First-principles data

Task: estimate the PET-OMat-S (machine-learned potential) result for RuCo4NiAl2 [R-3m].
Answer: shear modulus (Hill average) 53.07 GPa, Young's modulus (Hill average) 145.3 GPa, elastic constant C11 324.5 GPa, elastic constant C12 132.7 GPa, elastic constant C13 96.28 GPa and elastic constant C33 367.6 GPa